Computed values

a-GaZnO (Ga:Zn = 2:1), O atom (bonded to 2 Ga and 1 Zn; 2.96 Å from the defect) at an O vacancy holding two H (charge +2; as one H on metal and a hydroxyl; the missing O was bonded to 2 Ga and 2 Zn; nearest metals Ga at 1.9 Å, Zn at 1.9 Å, Ga at 2.4 Å, Zn at 2.5 Å and Zn at 3.3 Å) by r2SCAN meta-GGA (remark: such values missed their lab check; a learned potential made the glass) -> ¹⁷O quadrupole coupling constant (C_Q) -5.28 MHz, η (EFG) 0.86
a-InGaO (In:Ga = 1:5), O atom (bonded to 3 Ga; 2.72 Å from the defect) at an O vacancy holding one H (charge +1; as H on metal; the missing O was bonded to 1 In and 2 Ga; nearest metals Ga at 1.7 Å, In at 2.2 Å, Ga at 2.8 Å, Ga at 3.0 Å and Ga at 3.3 Å) by LAK on r2SCAN geometries (remark: such values missed their lab check; a learned potential made the glass; includes a lasting rearrangement of the glass) -> ¹⁷O quadrupole coupling constant (C_Q) 5.16 MHz
amorphous phase of In-Ga-Zn-O with 1:3:2 cation stoichiometry, O atom (bonded to 2 Ga and 2 Zn at 1.92 to 2.14 Å), no defects, quench #8 by HSE06 on r2SCAN geometries (remark: such values missed their lab check; a learned potential made the glass) -> ¹⁷O quadrupole coupling constant (C_Q) 2.55 MHz
amorphous In-Ga-Zn oxide (In:Ga:Zn = 10:1:1), O atom (bonded to 3 In; 3.73 Å from the defect) at an O vacancy holding two H (charge +2; as one H on metal and a hydroxyl; the missing O was bonded to 3 In and 1 Ga; nearest metals Ga at 1.8 Å, In at 2.2 Å, In at 2.5 Å, In at 2.8 Å and In at 3.6 Å) by HSE06 on r2SCAN geometries (remark: such values missed their lab check; a learned potential made the glass; includes a lasting rearrangement of the glass) -> ¹⁷O quadrupole coupling constant (C_Q) 6.07 MHz
amorphous phase of In-Ga-Zn-O with 3:2:1 cation stoichiometry, O atom (bonded to 2 In and 1 Ga at 1.81 to 2.13 Å), no defects, quench #3 by r2SCAN meta-GGA (remark: such values missed their lab check; a learned potential made the glass) -> ¹⁷O quadrupole coupling constant (C_Q) 4.93 MHz, η (EFG) 0.69
amorphous In-Ga oxide (In:Ga = 2:1), O atom (bonded to 2 In and 1 Ga; 3.18 Å from the defect) at interstitial H (charge -1; as H on metal; nearest metals In at 1.8 Å, In at 2.3 Å, Ga at 2.5 Å, In at 3.2 Å and Ga at 3.5 Å) by LAK on r2SCAN geometries (remark: such values missed their lab check; a learned potential made the glass; usually not the lowest form at this charge) -> ¹⁷O quadrupole coupling constant (C_Q) 4.16 MHz
a-GaZnO (Ga:Zn = 1:5), O atom (bonded to 4 Zn; 3.17 Å from the defect) at an O vacancy (charge 0; the missing O was bonded to 4 Zn; nearest metals Zn at 1.3 Å, Zn at 1.7 Å, Zn at 1.8 Å, Zn at 2.9 Å and Zn at 3.5 Å) by HSE06 on r2SCAN geometries (remark: such values missed their lab check; a learned potential made the glass) -> ¹⁷O quadrupole coupling constant (C_Q) -3.20 MHz
amorphous Ga-Zn oxide (Ga:Zn = 1:2), O atom (bonded to 3 Zn at 1.90 to 1.93 Å), defect-free, quenched sample 7 by HSE06 on r2SCAN geometries (remark: such values missed their lab check; a learned potential made the glass) -> ¹⁷O quadrupole coupling constant (C_Q) 4.51 MHz
a-InZnO (In:Zn = 1:2), O atom (bonded to 2 In and 3 Zn; 3.96 Å from the defect) at an O vacancy (charge 0; the missing O was bonded to 2 In and 1 Zn; nearest metals Zn at 1.6 Å, In at 1.7 Å, In at 1.8 Å, In at 3.3 Å and Zn at 3.6 Å) by HSE06 on r2SCAN geometries (remark: such values missed their lab check; a learned potential made the glass) -> ¹⁷O quadrupole coupling constant (C_Q) 2.10 MHz
a-InGaO (In:Ga = 1:1), O atom (bonded to 2 In and 1 Ga at 1.81 to 2.17 Å) (the higher in coupling of 2 such), no defects, quench #7 by r2SCAN meta-GGA (remark: such values missed their lab check; a learned potential made the glass) -> ¹⁷O quadrupole coupling constant (C_Q) 5.42 MHz, η (EFG) 0.60
a-GaZnO (Ga:Zn = 5:1), O atom (bonded to 4 Ga at 1.87 to 2.20 Å), no defects, quench #4 by HSE06 on r2SCAN geometries (remark: such values missed their lab check; a learned potential made the glass; the sign means little, as η is near 1) -> ¹⁷O quadrupole coupling constant (C_Q) -3.19 MHz
a-InZnO (In:Zn = 1:5), O atom (bonded to 1 In and 3 Zn; 3.19 Å from the defect) at interstitial H (charge +1; as a hydroxyl; nearest metals Zn at 2.3 Å, Zn at 2.4 Å, Zn at 2.6 Å, Zn at 2.7 Å and Zn at 2.8 Å) by LAK on r2SCAN geometries (remark: such values missed their lab check; a learned potential made the glass; includes a lasting rearrangement of the glass) -> ¹⁷O quadrupole coupling constant (C_Q) -0.78 MHz
amorphous phase of In-Ga-Zn-O with 1:4:1 cation stoichiometry, O atom (bonded to 2 Ga and 1 Zn at 1.86 to 2.00 Å), no defects, quench #6 by HSE06 on r2SCAN geometries (remark: such values missed their lab check; a learned potential made the glass) -> ¹⁷O quadrupole coupling constant (C_Q) 5.18 MHz
amorphous phase of In-Ga-Zn-O with 3:1:1 cation stoichiometry, O atom (bonded to 2 In and 1 Ga at 1.83 to 2.14 Å), no defects, quench #6 by r2SCAN meta-GGA (remark: such values missed their lab check; a learned potential made the glass) -> ¹⁷O quadrupole coupling constant (C_Q) 4.10 MHz, η (EFG) 0.27
amorphous In-Zn oxide (In:Zn = 5:1), O atom (bonded to 4 In; 3.08 Å from the defect) at an O vacancy holding one H (charge +1; as H on metal; the missing O was bonded to 3 In and 1 Zn; nearest metals In at 1.8 Å, In at 2.0 Å, Zn at 2.2 Å, In at 2.4 Å and In at 3.4 Å) by HSE06 on r2SCAN geometries (remark: such values missed their lab check; a learned potential made the glass; includes a lasting rearrangement of the glass; the sign means little, as η is near 1) -> ¹⁷O quadrupole coupling constant (C_Q) 2.01 MHz
a-InZnO (In:Zn = 2:1), O atom (bonded to 2 In and 2 Zn; to 2 In and 1 Zn without the defect; 3.39 Å from the defect) at an O vacancy with one H 3.3 Å away (charge -1; as H on metal; the missing O was bonded to 3 In and 1 Zn; the metals nearest to the vacant site are In at 1.8 Å, In at 1.9 Å, In at 2.0 Å, In at 3.4 Å and In at 3.5 Å) by r2SCAN meta-GGA (remark: such values missed their lab check; a learned potential made the glass; metals trap two of the electrons, and in HSE06 such forms are almost never as stable as charge +1) -> ¹⁷O quadrupole coupling constant (C_Q) 2.74 MHz, η (EFG) 0.53